formula; space group; functional; remark; result
Ga2Te2IBr; Cm; r2SCAN+rVV10 shifted to the HSE06 gap; -; "refractive index at 589 nm (at 7° from c) 2.49; refractive index at 589 nm (nearly perpendicular to the bc plane) 2.61; refractive index at 589 nm (along b) 2.77"
NiTiZr2; P4mm; DFT-r2SCAN; -; "interband ε2 (0.5 eV) 86; interband ε2 (0.75 eV) 80; interband ε2 (1 eV) 62; interband ε2 (1.25 eV) 45; interband ε2 (1.5 eV) 32; interband ε2 (2 eV) 23"
SnCu2Y5; I4/mcm; DFT-r2SCAN; -; formation energy -0.39 eV/atom
Ca3BaCs4F12; Im-3m; DFT-r2SCAN; -; volume 20.2 Å³/atom
NbMgTeO6; P-31c; DFT-r2SCAN; -; "sizes of spin moments (with spin-orbit coupling, Nb) 0.15 μB; net spin moment (with spin-orbit coupling) 0.98 μB per formula unit"
K2C2; I41/acd; DFT-r2SCAN; -; bulk modulus 21 GPa
Rh2La7Te2; Cm; DFT-r2SCAN; -; magnetic moment 0.02 μB/atom
Al5Ir4Co; P4/mmm; DFT-r2SCAN; -; "shear modulus 133 GPa; Young's modulus 335 GPa; Poisson ratio 0.26; density 12.3 g/cm³; hydrostatic bulk modulus 233 GPa; universal anisotropy index 0.13"
PtSe2O6; Pa-3; DFT-r2SCAN; -; "gap slope with pressure 38.9 meV/GPa; calculated gap slope with log volume -2.55 eV; calculated least direct gap slope with log volume -2.55 eV; hydrostatic bulk modulus 65.6 GPa"
ScY3Si2C; Immm; DFT-r2SCAN; -; "mean Bader charge (Y) 1.70 e; mean Bader charge (Sc) 1.59 e; mean Bader charge (Si) -2.24 e; mean Bader charge (C) -2.22 e"
Pd8Hf; I4/mmm; DFT-r2SCAN; -; formation energy -0.45 eV/atom
Mo8WV3; Immm; DFT-r2SCAN; -; "electrons per atom (filled shells, V 3d) 3.8; band centre from the Fermi level (filled shells, V 3d) -1.88 eV; electrons per atom (filled shells, W 5d) 4.9; band centre from the Fermi level (filled shells, W 5d) -2.94 eV; electrons per atom (filled shells, Mo 4d) 5.2; band centre from the Fermi level (filled shells, Mo 4d) -2.62 eV"
M-type GdTaO4; C2/c; DFT-r2SCAN; -; "electrons per atom (filled shells, Gd 5d) 1.1; band centre from the valence band top (filled shells, Gd 5d) -2.83 eV; electrons per atom (filled shells, Gd 4f) 7.1; band centre from the valence band top (filled shells, Gd 4f) -2.00 eV; electrons per atom (filled shells, Ta 5d) 2.4; band centre from the valence band top (filled shells, Ta 5d) -3.41 eV"
IrCuSn4; I41/amd; DFT-r2SCAN; -; formation energy -0.10 eV/atom
Cu2Rh5La2Sb; P4/mbm; DFT-HSE06; -; calculated band gap 0.00 eV
Mn2Ca3O6; I4/mmm; r2SCAN+U shifted to the HSE06 gap; -; "onset of direct absorption at 1 per μm 3.29 eV; calculated onset above band gap 0.48 eV; onset of direct absorption at 10 per μm 4.12 eV; direct absorption at 589 nm 0.00 per μm; efficiency of an ideal solar cell 0.5 μm thick by direct absorption 1.8 %"
AuTa4C2As; P-6m2; DFT-r2SCAN; -; "shear modulus 119 GPa; Young's modulus 306 GPa; Poisson ratio 0.28; density 14.6 g/cm³; hydrostatic bulk modulus 230 GPa; universal anisotropy index 0.03"
InGeS3; C2/m; DFT-r2SCAN; -; r2SCAN gap without the coupling 0.93 eV
CuSb2; P-3m1; r2SCAN+rVV10; -; "mean Bader charge (Cu) -0.20 e; mean Bader charge (Sb) 0.10 e"
NpLiNa2O4; P2/m; r2SCAN+U; -; magnetisation 0.23 T
ScY6La5; C2/m; DFT-r2SCAN; -; "states at the Fermi level per eV per atom of its element (La 5d) 0.90; states at the Fermi level per eV per atom of its element (La 4f) 0.11; states at the Fermi level per eV per atom of its element (Y 4d) 0.80; states at the Fermi level per eV per atom of its element (Sc 3d) 1.03"
C15H14CoN2O4; P-1; r2SCAN+rVV10; -; "electrons per atom (filled shells, N 2p) 3.4; band centre from the valence band top (filled shells, N 2p) -5.36 eV; electrons per atom (filled shells, H 1s) 0.7; band centre from the valence band top (filled shells, H 1s) -6.48 eV; electrons per atom (filled shells, Co 3d) 7.2; band centre from the valence band top (filled shells, Co 3d) -1.82 eV"
Ba2Cu3CmO6; P4/mmm; r2SCAN+U; One compound that might be among its lowest competing phases, Ba10Cu15Cm5O33 (structure by analogy, space group P-1, with 63 atoms in its primitive cell), went uncalculated, so the energy above the hull may be too low; energy above hull 0.0 meV/atom
Al2ScF9; P-3m1; DFT-r2SCAN; -; electron mass (in the ab plane) 20 m_e